Simulation summary

Within PET-OMat-S (machine-learned potential), ordered Mn₃Si₀.₅Sn₀.₅C [P4/mmm, no. 123] (-1.2% equibiaxial strain in (001)) is found to have an E(ε) − E(0) of 4.179 meV atom⁻¹ and a mean in-plane stress (negative in compression) of -5.226 GPa.

CuCo [P3̄m1, no. 164] was studied in PBE, where its enthalpy of formation equals 0.06 eV atom⁻¹.

Within PET-OMat-S (machine-learned potential), SnSi₅Ge₆ [Pm, no. 6] (sheared by +5.4% between the [010] and [100] axes) is found to have an E(ε) − E(0) of 10.18 meV atom⁻¹ and a shear stress component of 2.590 GPa.

Within SevenNet-0 (machine-learned potential), Ge2ZrSiO6 [Pmm2] is found to have an enthalpy of formation of -2.06 eV atom⁻¹.

Within TPSS, a two-dimensional structure of GePH₆F is found to have a reciprocal of the direction-averaged inverse hole effective mass of 3.517 m0.

Within LDA, L10 PtCo [P4/mmm, no. 123] (spin polarisation off) is found to have a density of states within about 0.4 eV of the Fermi energy of 2.205 states/eV per atom.

AsB₃O₆ [C2, no. 5] was studied in HSE06@PBE, where its calculated band-gap energy equals 6.19 eV.

Within PBEsol, ordered Ga₁.₅In₀.₅O₃ [Cm, no. 8] is found to have a mass per unit volume of 6.087 g/cm^3, a ⟨dNN⟩ of 1.888 Å, an a of 12.60 Å, a cell parameter along the b axis of 3.141 Å, a lattice constant c of 5.942 Å and a ∠(a, c) of the conventional cell of 103.0 °.

Within TPSS, CrLiAsCl [P3m1, no. 156] is found to have a total magnetic moment per atom of 0.75 Bohr magnetons per atom.

hafnium silicate (HfSiO₄) [C2, no. 5] (pressurized to 4 GPa) was studied in PBEsol, where its effective mass of electrons equals 1.33 m0.

WNbCN [Pmn2₁, no. 31] was studied in r2SCAN (remark: doubtful: it includes the strain energy of another functional's geometry), where its enthalpy of formation equals -0.68 eV atom⁻¹.

TiTa₅N₃ [Cm, no. 8] was studied in PBE, where its density of states within about 0.2 eV of the Fermi energy equals 0.319 states/eV per atom.